Calculated properties

orthorhombic MgSn2Sb2 (Cmc21), tin-119 Mössbauer spectra
functional: r²SCAN+rVV10
mean isomer shift against CaSnO3 or SnO2: 3.16 mm/s

monoclinic AuGaSn3 (C2/c), tin-119 Mössbauer spectra
functional: r2SCAN meta-GGA
mean isomer shift against CaSnO3 or SnO2: 2.52 mm/s

monoclinic Sn3(PO4)2 (P21/c), tin-119 Mössbauer spectra
functional: r2SCAN meta-GGA
mean isomer shift against CaSnO3 or SnO2: 3.25 mm/s

orthorhombic SrAuSn4 (Cmcm), tin-119 Mössbauer spectra
functional: r2SCAN meta-GGA
mean isomer shift against CaSnO3 or SnO2: 2.45 mm/s

Sr2PdSn8 (P4/mmm), 119Sn Mössbauer spectrum
functional: r2SCAN meta-GGA
mean isomer shift against CaSnO3 or SnO2: 2.55 mm/s

rhombohedral Ni3Zn2Sn2 (R3m), tin-119 Mössbauer spectra
functional: r2SCAN meta-GGA
mean isomer shift against CaSnO3 or SnO2: 1.53 mm/s

orthorhombic Ba2ZnSn3 (Pmm2), tin-119 Mössbauer spectra
functional: r2SCAN meta-GGA
mean isomer shift against CaSnO3 or SnO2: 1.97 mm/s

monoclinic La3CuSn3 (C2/m), tin-119 Mössbauer spectra
functional: r2SCAN meta-GGA
mean isomer shift against CaSnO3 or SnO2: 1.92 mm/s

monoclinic Ti4Nb2Sn3C3 (C2/c), tin-119 Mössbauer spectra
functional: r2SCAN meta-GGA
mean isomer shift against CaSnO3 or SnO2: 1.99 mm/s

Ca2Pt3AgSn4 (P-4m2), 119Sn Mössbauer spectrum
functional: r2SCAN meta-GGA
mean isomer shift against CaSnO3 or SnO2: 1.68 mm/s

tetragonal Ca2Pt3CuSn4 (P-4m2), tin-119 Mössbauer spectra
functional: r2SCAN meta-GGA
mean isomer shift against CaSnO3 or SnO2: 1.66 mm/s

orthorhombic Sn3Sb (C222), tin-119 Mössbauer spectra
functional: r²SCAN+rVV10
mean isomer shift against CaSnO3 or SnO2: 2.54 mm/s

monoclinic Ag2ScSn3Te6 (C2/m), tin-119 Mössbauer spectra
functional: r²SCAN+rVV10
mean isomer shift against CaSnO3 or SnO2: 3.34 mm/s

monoclinic CuSnTe2 (P2/m), tin-119 Mössbauer spectra
functional: r²SCAN+rVV10
mean isomer shift against CaSnO3 or SnO2: 2.87 mm/s

tetragonal CaRh2Sn2 (P4/nmm), tin-119 Mössbauer spectra
functional: r2SCAN meta-GGA
mean isomer shift against CaSnO3 or SnO2: 1.68 mm/s

tetragonal Sr2LaPt4Sn3 (P-4m2), tin-119 Mössbauer spectra
functional: r2SCAN meta-GGA
mean isomer shift against CaSnO3 or SnO2: 1.68 mm/s

BaSn5Te6 (C2/m), 119Sn Mössbauer spectrum
functional: r²SCAN+rVV10
mean isomer shift against CaSnO3 or SnO2: 3.60 mm/s

orthorhombic Pr3Ag4Sn4 (Immm), tin-119 Mössbauer spectra
functional: r2SCAN meta-GGA
mean isomer shift against CaSnO3 or SnO2: 1.78 mm/s

tetragonal La2Pd4Sn3Sb (P-4m2), tin-119 Mössbauer spectra
functional: r2SCAN meta-GGA
mean isomer shift against CaSnO3 or SnO2: 1.80 mm/s

tetragonal YMgSn2 (I-42m), tin-119 Mössbauer spectra
functional: r2SCAN meta-GGA
mean isomer shift against CaSnO3 or SnO2: 2.05 mm/s

IrZnSn4 (C2/m), 119Sn Mössbauer spectrum
functional: r2SCAN meta-GGA
mean isomer shift against CaSnO3 or SnO2: 2.33 mm/s

monoclinic Ba3Ir2Sn4 (C2/m), tin-119 Mössbauer spectra
functional: r2SCAN meta-GGA
mean isomer shift against CaSnO3 or SnO2: 1.97 mm/s

tetragonal La2Sn5Ge (I4mm), tin-119 Mössbauer spectra
functional: r2SCAN meta-GGA
mean isomer shift against CaSnO3 or SnO2: 2.46 mm/s

monoclinic ZnSn3(P2O7)2 (P21/c), tin-119 Mössbauer spectra
functional: r2SCAN meta-GGA
mean isomer shift against CaSnO3 or SnO2: 3.45 mm/s